| Compound | System | Functional | Remark | Ir 4f7/2 core-level binding energy (CLBE, Fermi-level reference, aligned to one measured peak) [eV] | Binding energy offset of the iridium 4f7/2 photoemission peak from the substrate's own peak [eV] |
|---|---|---|---|---|---|
| bare Ir(111) | surface Ir atom (bonded to 9 Ir, and to Al of the adsorbate; level with the adsorbate-free surface's top heavy atom) beside intact adsorbed AlCl3, coverage 0.98 per nm² | RPBE ΔSCF on r²SCAN+rVV10 geometries | its lab check passed, but had no case like this | 60.33 | -0.47 |